First-principles data

AbA/CaC/BcB/CbC-stacked 4-layer MoSe2, site letters run upward through the stack, cations lowercase and anions uppercase | r2SCAN+rVV10 (remark: not checked against measurements) | projected weight of the lowest-energy conduction band state on layer 1 from the bottom: 6 % | projected weight of the lowest-energy conduction band state on layer 2 from the bottom: 24 % | projected weight of the lowest-energy conduction band state on layer 3 from the bottom: 46 % | projected weight of the lowest-energy conduction band state on layer 4 from the bottom: 24 %
4-layer stack of InSe in AbbA BccB AbbA BccB stacking, site letters run upward through the stack, cations lowercase and anions uppercase | rev-vdW-DF2 with spin-orbit coupling (remark: not checked against measurements) | projected weight of the lowest-energy conduction band state on layer 1 from the bottom: 23 % | projected weight of the lowest-energy conduction band state on layer 2 from the bottom: 28 % | projected weight of the lowest-energy conduction band state on layer 3 from the bottom: 26 % | projected weight of the lowest-energy conduction band state on layer 4 from the bottom: 23 %